Calculated properties

[PBEsol on HSE06 geometries] alpha-quartz O2Si, missing oxygen atom complexed with a missing silicon atom (V_O–V_Si), charge +1, spin 1/2, about C1 symmetry, nucleus: O with 2 Si at 1.71 to 1.72 Å, part of the defect, 2.93 Å from the atom with the most spin (remark: this charge is never the stable one): isotropic hyperfine interaction with the oxygen-17 nucleus = -1.98 MHz, anisotropic part b of the ¹⁷O hyperfine interaction (A∥ = a_iso + 2b) = -2.69 MHz, quadrupolar coupling constant χ of oxygen-17 = -7.57 MHz, Voronoi spin population of the atom = 0.016 electrons